First-principles data

a-MoO3 with 4.1 OH/nm² (Mo native oxide model), reaction O-H* + Ru(tmm)(CO)3 → O-Ru(CO)3(tmm·H)* (Ru(tmm)(CO)3 = tricarbonyl(trimethylenemethane)ruthenium) at a full inhibitor layer of butylphosphonic acid (bound by BuPO3H2 + OH* → PC4H10O3* + H2O; 3.4 per nm²), less one molecule per cell,, supercell area of 1.46 nm² by rev-vdW-DF2//r2SCAN+rVV10 (remark: not checked against measurements; a structure isn't fully relaxed; from a constrained structure, not a true saddle; one patch of a glass that a learned potential made; the reference layer relaxed to a lower form) => activation barrier (from the adsorbed state) 1.75 eV
pristine Ru(0001), bis(ethylcyclopentadienyl)ruthenium adsorbed on a full inhibitor layer of chlorotrimethylsilane (bound by SiMe3Cl → SiC3H8Cl* + ½ H2; 2.5 per nm²), less one molecule per cell,, supercell area of 1.57 nm² by transition-state theory on optB88-vdW//r2SCAN+rVV10 (remark: not checked against measurements; a better pose may have been missed; the inhibitors move aside, over an unknown barrier; with estimated vibrations) => Arrhenius activation energy of molecular desorption (250 °C) 0.91 eV, log10 of the rate constant of molecular desorption in s⁻¹ (150 °C) 7.7, log10 of the rate constant of molecular desorption in s⁻¹ (250 °C) 9.8, log10 of the rate constant of molecular desorption in s⁻¹ (350 °C) 11.1
pristine W(110), tetrakis(dimethylamido)hafnium adsorbed on a full inhibitor layer of octylphosphonic acid (bound by OctPO3H2 → PC8H18O3* + ½ H2; 5.4 per nm²), less one molecule per cell,, supercell area of 1.48 nm² by optB88-vdW//r2SCAN+rVV10 (remark: not checked against measurements; the reference layer relaxed to a lower form) => molecular adsorption energy (negative if bound) -0.74 eV
OH-terminated hexagonal La2O3(0001) at a coverage of 10.0 OH nm⁻², HfCl4 adsorbed on a full inhibitor layer of aniline (bound by aniline + OH* → C6H6N* + H2O; 3.3 per nm²), less one molecule per cell,, supercell area of 1.20 nm² by optB88-vdW//r2SCAN+rVV10 (remark: not checked against measurements; the slab has a lower form; the surface has many forms, and lower ones may exist) => molecular adsorption energy (negative if bound) -1.75 eV